At the r2SCAN+rVV10 level, AlEt3 adsorbed on bare Pd(111) (coverage 0.95 per nm², reacted: split into AlC2H5 (on Pd) and 2 × C2H5 (on Pd), 2 Al-C bonds opened) (remark: this method missed its lab check; counts from the monomer, though the vapour can be largely dimers; other products may be lower) shows a reactive chemisorption energy, gas-phase reference (negative = exothermic) of -3.58 eV.
At the RPBE-D3//r2SCAN+rVV10 level, AlEt3 adsorbed on hydroxylated bixbyite In2O3(111), with 3.4 bridging OH per nm² (coverage 0.56 per nm², reacted: split into AlC4H10 (on O) and C2H5 (on O), 1 Al-C bond opened) (remark: not checked against measurements; electrons probably enter the slab's conduction band, so it's sensitive to the cell and method; counts from the monomer, though the vapour can be largely dimers; other products may be lower) shows a reactive chemisorption energy, gas-phase reference (negative = exothermic) of -2.84 eV.
At the ωB97M-V//r2SCAN+rVV10 level, InMe3 adsorbed on GaAs(110), with one OH on each top Ga and one H on each top As (coverage 0.74 per nm², reacted: split into InC2H8O (with H2O from the surface, unbound) and CH3 (on Ga), 1 In-C bond opened) (remark: not checked against measurements; the surface is metastable, as it has a lower form; other products may be lower) shows a reactive chemisorption energy, gas-phase reference (negative = exothermic) of -1.66 eV.
According to r2SCAN+rVV10, HBr adsorbed on bare Nb(110) (coverage 0.81 per nm², reacted: split into Br (on Nb) and H (on Nb), 1 Br-H bond opened) (remark: this method missed its lab check; other products may be lower) has a reactive chemisorption energy, gas-phase reference (negative = exothermic) of -4.07 eV.
At the HSE06-D3//r2SCAN+rVV10 level, BF₃ adsorbate on a clean AlN(101̄0) substrate (coverage 1.08 per nm², reacted: split into BF2 (on Al and N) and F (on Al), 1 B-F bond opened) (remark: not checked against measurements; other products may be lower) shows a reactive chemisorption energy, gas-phase reference (negative = exothermic) of -3.48 eV.
At the r2SCAN+rVV10 level, hexafluorobutadiene adsorbed on GaN(0001), with OH on three in four of the top Ga atoms and H2O on the rest (coverage 0.95 per nm², reacted: split into C4H2OF5 (with H2O from the surface, on O) and F (on Ga), 1 C-F bond opened) (remark: not checked against measurements; the slab has an unscreened polarization field; the surface is metastable, as it has a lower form; other products may be lower) shows a reactive chemisorption energy, gas-phase reference (negative = exothermic) of -2.95 eV.
According to RPBE-D3//r2SCAN+rVV10, HBr on OH-terminated Si(111), all top-layer Si dangling bonds capped by OH (coverage 0.87 per nm², reacted: split into Br (unbound) and H (on O), 1 Br-H bond opened) (remark: not checked against measurements; an idealized termination; other products may be lower) has a reactive chemisorption energy, gas-phase reference (negative = exothermic) of -0.46 eV.